According to r²SCAN, a (010)-oriented surface of LiMgPO4 (No. 63) (alternative termination) has a surface formation energy of 2.44 J/m^2. At the r²SCAN level, the (001) surface of Ir5Ga4Sn2 (P4/mmm) shows a surface formation energy of 0.04 J/m^2. At the r2SCAN+rVV10 level, the (100) surface of YCuS2 (Pnma) shows a surface formation energy of 0.81 J/m^2. According to r²SCAN, a (0001)-oriented surface of Nb5B8S2 (No. 164) has a surface formation energy of 0.04 J/m^2. According to GGA-PBE, a (110)-oriented surface of YMgPb (No. 139) has a surface formation energy of 0.83 J/m^2. According to GGA-PBE, the (0001) surface of YAuSi (P63mc) has a surface formation energy of 1.36 J/m^2. At the r²SCAN level, a (001)-oriented surface of OsPS (No. 14) shows a surface formation energy of 1.49 J/m^2. At the r2SCAN+rVV10 level, the (102) surface of Ba8Ge8H3 (Pm) shows a surface formation energy of 0.66 J/m^2. At the GGA-PBE level, the (101) surface of Pt2B2N (I4/mmm) shows a surface formation energy of 1.01 J/m^2. At the GGA-PBE level, a (210)-oriented surface of AcIr (No. 221) shows a surface formation energy of 0.74 J/m^2. According to r2SCAN+rVV10, a (110)-oriented surface of ZrHg (No. 123) has a surface formation energy of 1.52 J/m^2. According to r2SCAN+rVV10, the (001) surface of HfHg (P4/mmm) has a surface formation energy of 2.04 J/m^2. According to GGA-PBE, a (0001)-oriented surface of KNi3Sn5 (No. 191) (different cut, spin-unpolarized) has a surface formation energy of 0.28 J/m^2. According to r2SCAN+rVV10, a (0001)-oriented surface of LiMoN2 (No. 160) has a surface formation energy of 1.38 J/m^2. According to r²SCAN, the (001) surface of LaPa4 (P4/nmm) has a surface formation energy of 0.57 J/m^2. According to r2SCAN+rVV10, a (001)-oriented surface of ScPdAs (No. 129) has a surface formation energy of 1.06 J/m^2. At the r2SCAN+rVV10 level, a (111)-oriented surface of ScRu2Sb (No. 225) shows a surface formation energy of 2.60 J/m^2. At the r2SCAN+rVV10 level, a (100)-oriented surface of tetragonal CsN3 shows a surface formation energy of 0.25 J/m^2. According to r²SCAN, a (01-12)-oriented surface of Hf4CS (No. 160) has a surface formation energy of 2.01 J/m^2. At the r²SCAN level, a (010)-oriented surface of Zr3Ni2 (No. 65) (spin-restricted) shows a surface formation energy of 1.66 J/m^2. According to r²SCAN, a (11-21)-oriented surface of Au5Ga (No. 193) has a surface formation energy of 0.77 J/m^2. According to r²SCAN, a (310)-oriented surface of LiPr2Ni2 (No. 127) (spin-restricted) has a surface formation energy of 0.95 J/m^2. According to GGA-PBE, a (111)-oriented surface of LaRu2B2 (No. 70) has a surface formation energy of 1.49 J/m^2. According to r2SCAN+rVV10, a (001)-oriented surface of Hf2CuSb3 (No. 115) has a surface formation energy of 0.92 J/m^2. At the r2SCAN+rVV10 level, a (111)-oriented surface of BaSrPtSb (No. 216) shows a surface formation energy of 0.18 J/m^2. At the r²SCAN level, a (001)-oriented surface of Sr2Pd6Sb (No. 12) shows a surface formation energy of 0.93 J/m^2. According to r²SCAN, the (20-3) surface of Pb5Sn4Te10 (C2/m) has a surface formation energy of 0.26 J/m^2. According to r2SCAN+rVV10, a (11-23)-oriented surface of Cd2Br3 (No. 164) (remark: perhaps lowered by a distortion) has a surface formation energy of 0.06 J/m^2. At the r2SCAN+rVV10 level, the (111) surface of Au2HfAl (Fm-3m) shows a surface formation energy of 1.45 J/m^2. At the r²SCAN level, a (0001)-oriented surface of Ti2SnN (No. 194) (alternative termination) shows a surface formation energy of 1.79 J/m^2. At the r²SCAN level, a (001)-oriented surface of Mg3Pd2Au2 (No. 139) shows a surface formation energy of 1.08 J/m^2. According to r2SCAN+rVV10, a (103)-oriented surface of SrPd2Si2 (No. 139) has a surface formation energy of 1.12 J/m^2.